ωB97M-V//r²SCAN+rVV10 predicts that the reaction [C2F3O2]* + Ru(EtCp)2 → EtCp* + [C2F3O2]Ru(EtCp) (Ru(EtCp)2 = bis(ethylcyclopentadienyl)ruthenium) at a full inhibitor layer of CF3COOH (bound by CF3COOH + NH2* → C2O2F3* + NH3; 3.4 per nm²), less one molecule per cell, on amorphous Si3N4 film surface with NH2 and NH site densities of 4.3 and 4.3 nm⁻², respectively (A = 1.16 nm² per cell) (remark: not checked against measurements; from a constrained structure, not a true saddle; its edge-sharing tetrahedra may be unusually reactive; one patch of a glass that a learned potential made; the slab has a lower form) has a transition-state energy (relative to the separated reactants) of 4.15 eV and an activation barrier (from the adsorbed state) of 5.13 eV.
r²SCAN+rVV10 gives the reaction O-H* + Ru(tmm)(CO)3 → O-Ru(CO)3(tmm·H)* (Ru(tmm)(CO)3 = tricarbonyl(trimethylenemethane)ruthenium) at a full inhibitor layer of butanoic acid (bound by nPrCOOH + OH* → C4H7O2* + H2O; 0.7 per nm²) on methylated amorphous SiO2 (a model of SiOCH), with 2.8 Si-CH3 and 1.4 OH per nm² (1.45 nm² cell) (remark: not checked against measurements; one patch of a glass that a learned potential made; the slab may have a lower form) a transition-state energy (relative to the separated reactants) of 2.03 eV, an activation barrier (from the adsorbed state) of 2.60 eV, a shift of the transition-state energy by the inhibitor (inhibited less uninhibited surface, each at its best site) of 1.58 eV and a reaction energy (from the separated reactants to the adsorbed products) of 1.08 eV.